## amorphous In-Ga-Zn oxide (In:Ga:Zn = 4:2:3), Zn atom (bonded to 4 O; 2.30 Å from the defect) at interstitial H (charge -1; as H on metal; nearest metals In at 1.8 Å, Zn at 2.3 Å, In at 2.8 Å, Zn at 3.0 Å and Zn at 3.1 Å)
r2SCAN meta-GGA results
remark: such values missed their lab check; a learned potential made the glass; usually not the lowest form at this charge
⁶⁷Zn quadrupole coupling C_Q (eQV_zz/h): -32.4 MHz
EFG asymmetry parameter η: 0.65

## m-ZrO2, Se dopant on an O site, charge 0, on the O site with 3 Zr at 2.05 to 2.16 Å, atom: Zr with 6 O at 2.05 to 2.36 Å and 1 Se at 2.48 Å, 2.5 Å from the defect
r²SCAN ΔSCF results
remark: such values missed their lab check, which had only other elements
Zr 3d core-level shift relative to the perfect crystal: -0.46 eV
initial-state term of ΔEB(Zr 3d) (defective minus perfect crystal): -0.21 eV
final-state term of the Zr 3d CLS (referenced to the defect-free bulk): -0.25 eV

## glassy InGaZnO4, Zn atom (bonded to 5 O; 3.89 Å from the defect) at an O vacancy (charge 0; the missing O was bonded to 1 In, 1 Ga and 2 Zn; nearest metals Zn at 1.5 Å, Ga at 2.0 Å, Zn at 2.3 Å, In at 2.9 Å and Ga at 3.3 Å)
r2SCAN meta-GGA results
remark: not checked against measurements; a learned potential made the glass; with the core hole its sign may differ
Zn 1s XPS binding energy shift (initial-state approximation) referenced to the mean of all Zn sites in the defect-free film: 0.28 eV
initial-state Zn 1s core-level binding energy shift relative to the same atom in the defect-free structure: 0.11 eV

## 4H-SiC [P63mc], Cl on C's site next to interstitial O, 4H polytype, charge 0, spin 1/2, on the quasi-cubic site of C, about Cs symmetry
DD-PBE0 on HSE06 geometries results
spin population summed over all C atoms: 0.29 electrons
spin population summed over all Cl atoms: 0.02 electrons
spin population summed over all O atoms: 0.00 electrons
spin population summed over all Si atoms: 0.69 electrons

## amorphous In-Ga-Zn oxide (In:Ga:Zn = 3:1:2), In atom (bonded to 5 O; 2.17 Å from the defect) at an O vacancy (charge +2; the missing O was bonded to 2 In and 1 Ga; nearest metals In at 2.2 Å, In at 2.5 Å, Ga at 3.0 Å, Ga at 3.1 Å and In at 3.3 Å)
LAK on r²SCAN geometries results
remark: such values missed their lab check, which had only other elements; a learned potential made the glass; includes a lasting rearrangement of the glass
nuclear quadrupole interaction constant C_Q(¹¹⁵In): -334 MHz

## zinc-blende GaSb [F-43m], interstitial C
DD-RSH-CAM results
remark: an unsure finite-size correction; a lower state may be missing; spin-orbit coupling matters here, and is left out; a charge may not be stable; not converged with the cell's size; this method missed its lab check
trap level Et − Ev (+/0): 0.03 eV
trap depth Ec − Et (+/0): 0.98 eV

## initially unpassivated tungsten (110) surface with chlorine adsorbed to an areal density of 4.7 atoms/nm², lateral cell area of 0.85 nm²
r²SCAN+rVV10 results
remark: this method missed its lab check on level shifts
φ: 4.40 eV
work function shift with respect to the unmodified surface: -0.53 eV

## amorphous SiO2 with 4.1×10¹⁴ OH/cm², MoCl5 adsorbed on a full inhibitor layer of (tert-butyl)(dimethylamino)dimethylsilane (bound by SiMe2(tBu)(NMe2) + H* → SiC6H15* + C2H7N; 2.1 per nm²), less one molecule per cell,, lateral cell area: 1.45 nm²
rev-vdW-DF2//r²SCAN+rVV10 results
remark: not checked against measurements; one patch of a glass that a learned potential made; the slab has a lower form
adsorption energy for molecular (undissociated) adsorption, negative if favourable: -0.60 eV

## Cu [Fm-3m], Si-F pair (Si on Cu's site and F on Cu's site), 108-site supercell, 4.34 Å apart, on lattice sites 4.37 Å apart, sharing 1 host neighbour
RPBE on rescaled r²SCAN geometries results
remark: the same calculation in r2SCAN missed its lab check on indium's pairs in Cu and Ag
binding energy Eb (positive values indicate an attractive interaction): 0.001 eV

## cubic GaN [F-43m, #216], beryllium replacing gallium at the intrinsic stacking fault on the (111) plane, q = -1
HSE06 on r²SCAN geometries results
remark: not checked against measurements
dopant segregation energy at the site closest to the fault plane, taken from the side of the polar fault with the lower dopant energy, negative values meaning segregation is favored: 0.090 eV
dopant segregation energy at the most favorable site near the fault, taken from the side of the polar fault with the lower dopant energy, negative values meaning segregation is favored: -0.005 eV

## polar o-Hf0.5Zr0.5O2 with 6.25% of the cations replaced by Sn, fully relaxed, single Hf15Zr15Sn2O64 SQS
DFT-LDA results
remark: not checked against measurements
calculated VBM–CBM gap (counting any defect levels): 3.7 eV

## wet-etch step in which aqueous HF2⁻ and NH4⁺ together break the Ge-Si bond of the SiGe model GeH2(SiH3)-SiH3, 3 additional explicit water molecules, 1 M preassociated etchant, direct pathway without adduct formation
ωB97M-V/SMD//B3LYP-D4 results
remark: this method missed its lab check
ΔGRC relative to isolated reactants (T = 25 °C): 25.9 kJ mol⁻¹
Gibbs energy of activation Δ‡G at 25 °C referenced to the separated reactants (Ge–F bond making, Ge–Si bond breaking, hydrogen transfer): 165.0 kJ mol⁻¹
Gibbs energy ΔG of the post-reactive complex relative to the reactants at infinite separation (25 °C): 22.8 kJ mol⁻¹

## Si3N4 with an amorphous structure, reaction Si-N + HCl → Si-Cl + H-N of one molecule with one Si-N bond, before the molecule approaches the Si of one SiN4 unit, at a typical 1.68 Å bond whose leaving N is shared by 3 Si at 126° and 137° to it
r²SCAN+rVV10 results
remark: a learned potential made the glass
Bader charge on the attacked Si atom: 3.11 e
net atomic charge of the leaving N from Bader analysis: -2.33 e

## amorphous InZnO_x (In/Zn = 1/3), O vacancy (charge +1; the missing O was bonded to 1 In and 3 Zn; nearest metals Zn at 2.0 Å, Zn at 2.2 Å, In at 2.4 Å, Zn at 2.8 Å and Zn at 3.4 Å)
r2SCAN meta-GGA results
remark: not checked against measurements; a learned potential made the glass; it may ionize in a larger cell; this form is never the stable one in HSE06
rms width of the whole ESR spectrum from In, Ga and H hyperfine coupling: 20.4 mT
standard deviation of the complete electron paramagnetic resonance line shape from hyperfine coupling to all indium, gallium and hydrogen nuclei but the single largest contributor: 16.2 mT
spin participation ratio (as a fraction of a cell of about 150 atoms): 0.088

## otherwise clean Si(001) 2×1 surface with one Sb atom in the nearest equivalent outermost-layer site not bonded to the site, reaction Cl* + H* → HCl(g) (recombinative desorption) at the two atoms of one dimer (Si-Cl and Si-H), 2.36 nm² slab cell
rev-vdW-DF2//r²SCAN+rVV10 results
remark: r2SCAN+rVV10 missed its lab check on barriers; the saddle may be that of another motion
Ea: 2.45 eV
ΔE‡_rev (adsorbed products): 0.03 eV
ΔE‡_overall, largest rise from any state to a subsequent one, desorption step included: 2.71 eV

## clean Si(100)-p(2×2) with buckled dimers, Cl atom (in Cl5Si2; bonded to Si; Cl-Si 2.09 Å) of reacted Si2Cl6 (split into Cl5Si2 (on Si) and Cl (on Si)), adsorbed at a surface density of 0.85 × 10¹⁴ per cm²
PBEsol ΔSCF on r²SCAN+rVV10 geometries results
remark: its lab check passed, but had no case like this; other products may be lower
EB(Cl 2p3/2) (adsorbate-free surface E_vac = 0, calibrated to one experimental line): 205.07 eV